Calculated properties

According to optB88-vdW//rev-vdW-DF2, SiH4 adsorbed on Ir(111) precovered with 1.9 hfac per nm² (1.61 nm² cell, hfac: hexafluoroacetylacetonate) (remark: the same calculation in rev-vdW-DF2 missed its lab check on clean surfaces; it may split as it lands) has a surface binding energy of the adsorbate, Eb (negative if bound) of -0.39 eV. At the rev-vdW-DF2 level, the band of the wag of SiH2 bonded to two O (mixed with the antisymmetric Si-O stretch of O bonded to Ga and Si; one mode per cell) at the reacting site after the step O-H* + O-SiH2(NEt2)* → (O)2SiH2* + HNEt2 (earlier: SiH2(NEt2)2 binds at O-H and loses NEt2 as HNEt2) on a-InGaZnO4 terminated by OH at an areal density of 6.9 nm⁻² (lateral cell size 1.2 nm²) (remark: not checked against measurements; one small patch, and a learned potential made the glass; the product may have lower forms) shows a per-cell infrared absorption intensity for light polarized normal to the surface of 0.1 km/mol. At the HISS level, an oxygen divacancy in HZO (space group Pc) (first O site with 2 Hf and 1 Zr neighbours (average 2.11 Å), second O site with 2 Hf and 2 Zr neighbours (average 2.19 Å), total moment 1 μB in the -1 charge state and 0 μB in the -2 state, -1 state in a metastable structure) (remark: one charge is never the lowest (negative U); such values missed their lab check) shows an energy released on relaxing charge state -1 from the equilibrium geometry of charge state -2 to its own of 0.78 eV, a Huang–Rhys factor on the q = -1 potential energy surface, starting from the q = -2 structure of 29, an effective phonon frequency ħΩ for charge state -1 in the -1/-2 configuration coordinate diagram of 20 meV, an energy released on relaxing charge state -2 from the equilibrium geometry of charge state -1 to its own of 0.80 eV, a Huang–Rhys factor on the q = -2 potential energy surface, starting from the q = -1 structure of 29 and an effective phonon frequency ħΩ for charge state -2 in the -1/-2 configuration coordinate diagram of 20 meV. According to r2SCAN ΔSCF, an O atom (neighbours Ga at 1.91 Å (which has 5 O), In at 2.19 Å (6 O), In at 2.20 Å (5 O), In at 2.23 Å (5 O); 2.5 Å from the defect) at interstitial H (charge -1; as H on metal; nearest metals In at 1.8 Å, In at 2.2 Å, Zn at 2.8 Å, In at 3.2 Å and Ga at 3.4 Å) in amorphous multicomponent oxide with In, Ga and Zn cations in a mole ratio of 3:2:1 (remark: not checked against measurements; a learned potential made the glass; usually not the lowest form at this charge; without the cell's charged background, about 0.2 eV higher per unit of positive charge) has a ΔEB(O 1s) with respect to the pristine-film O average of -0.59 eV.